First-principles data

When C7H9N (space group Fdd2) (at 2 GPa) is calculated with HSE06+D3, the longest H bond length in the first coordination shell is 1.091 Å and the ΔV/V0 is -12.30 %.
When C10H14MgN4O8 (space group P-1) (+0.75% biaxial strain in the (001) plane) is calculated with HSE06+D3, the longest H bond length in the first coordination shell is 1.084 Å.
We ran HSE06+D3 on C4H20B4Cl2N2O6 (space group P-1) (+2.4% uniaxial strain along [010]) and found that its longest H bond length in the first coordination shell is 1.088 Å.
We ran r²SCAN+D3(BJ) on C3H3IN2O3 (space group P21/m) (at 4.5 GPa) and found that its longest H bond length in the first coordination shell is 1.088 Å and its ΔV/V0 is -19.45 %.
When C16H4Cl4N4 (space group P-1) (+0.5% biaxial strain in the (010) plane) is calculated with r²SCAN+D3(BJ), the longest H bond length in the first coordination shell is 1.083 Å.
When C10H10O4S2 (space group P-1) (at 8 GPa) is calculated with HSE06+D3, the longest H bond length in the first coordination shell is 1.089 Å and the ΔV/V0 is -22.30 %.